DFT results

orthorhombic NaPbIF₂ (Cmcm) by r2SCAN → minimum sodium–fluorine bond distance d_min 2.30 Å, minimum lead–fluorine bond distance d_min 2.42 Å, minimum lead–iodine bond distance d_min 3.49 Å
tetragonal Sc₂VGaC (P4/mmm) by r2SCAN → minimum vanadium–carbon bond distance d_min 2.00 Å, minimum scandium–carbon bond distance d_min 2.24 Å, minimum scandium–gallium bond distance d_min 3.01 Å